First-principles data

Calculations on antipolar orthorhombic (Pbca) HfO2 with La on 6.25% of the cation sites, Al on 6.25% of the cation sites and compensating vacancies on 3.12% of the O sites (stress-free, one quasi-random Hf28La2Al2O62 cell) with HSE06 on r²SCAN+rVV10 geometries (remark: not checked against measurements; the polar phase is strongly distorted) yield a ΔE$_{HOMO}$ relative to the polar Pca2_1 phase, aligned at the anions of -0.02 eV and a CBM relative to the polar Pca21 phase's CBM, anion-aligned of 0.32 eV.

With HSE06 on r²SCAN+rVV10 geometries, we obtain for tetragonal (P42/nmc) ZrO2 with Al on 6.25% of the cation sites and F on 3.12% of the anion sites (stress-free, one quasi-random Zr30Al2O62F2 cell) (remark: not checked against measurements) a ΔE$_{HOMO}$ relative to the polar Pca2_1 phase, aligned at the anions of -0.09 eV and a CBM relative to the polar Pca21 phase's CBM, anion-aligned of 0.11 eV.

Calculations on Hf$_{0.5}$Zr$_{0.5}$O$_2$ in the tetragonal P42/nmc structure with Cd replacing 3.12% of the cations, charge-balanced by vacancies on 1.56% of the O sites (stress-free, one quasi-random Zr16Hf15CdO63 cell) with HSE06 on r²SCAN+rVV10 geometries (remark: not checked against measurements) yield a ΔE$_{HOMO}$ relative to the polar Pca2_1 phase, aligned at the anions of -0.04 eV and a CBM relative to the polar Pca21 phase's CBM, anion-aligned of 0.48 eV.

Calculations on ZrO$_2$ in the tetragonal P42/nmc structure with Pb replacing 6.25% of the cations, charge-balanced by vacancies on 3.12% of the O sites (stress-free, one quasi-random Zr30Pb2O62 cell) with HSE06 on r²SCAN+rVV10 geometries (remark: not checked against measurements) yield a ΔE$_{HOMO}$ relative to the polar Pca2_1 phase, aligned at the anions of -0.03 eV and a CBM relative to the polar Pca21 phase's CBM, anion-aligned of 0.77 eV.

With HSE06 on r²SCAN+rVV10 geometries, we obtain for tetragonal (P42/nmc) ZrO2 with La on 12.5% of the cation sites, Ti on 6.25% of the cation sites and compensating vacancies on 3.12% of the O sites (stress-free, one quasi-random Zr26La4Ti2O62 cell) (remark: not checked against measurements; the polar phase is strongly distorted; the tetragonal cell is distorted, and is tetragonal only on average) a ΔE$_{HOMO}$ relative to the polar Pca2_1 phase, aligned at the anions of -0.02 eV and a CBM relative to the polar Pca21 phase's CBM, anion-aligned of 0.44 eV.

Calculations on antipolar o-ZrO$_2$ (Pbca) with 3.12% Mn cation substitution compensated by 1.56% vacancies on the O sublattice (stress-free, one quasi-random Zr31MnO63 cell) with HSE06 on r²SCAN+rVV10 geometries (remark: not checked against measurements) yield a ΔE$_{HOMO}$ relative to the polar Pca2_1 phase, aligned at the anions of -0.21 eV and a CBM relative to the polar Pca21 phase's CBM, anion-aligned of -0.01 eV.

With HSE06 on r²SCAN+rVV10 geometries, we obtain for non-polar orthorhombic (Pbcn) HfO2 with uncompensated vacancies on 3.12% of the O sites (stress-free, Hf32O62 cell) (remark: not checked against measurements) a ΔE$_{HOMO}$ relative to the polar Pca2_1 phase, aligned at the anions of 0.17 eV and a CBM relative to the polar Pca21 phase's CBM, anion-aligned of -0.03 eV.

With HSE06 on r²SCAN+rVV10 geometries, we obtain for Pbcn-ZrO$_2$ containing 12.5 at.% Sc (cation basis) and 6.25 at.% F (anion basis) (stress-free, one quasi-random Zr28Sc4O60F4 cell) (remark: not checked against measurements) a ΔE$_{HOMO}$ relative to the polar Pca2_1 phase, aligned at the anions of -0.28 eV and a CBM relative to the polar Pca21 phase's CBM, anion-aligned of 0.28 eV.